At the vdW-DF2 level, SiMe3(NH2) adsorbed on bare Cu(111) (coverage 1.14 per nm², intact) shows a shortest bond length between an N atom of the adsorbate and an Cu atom of the surface of 2.31 Å.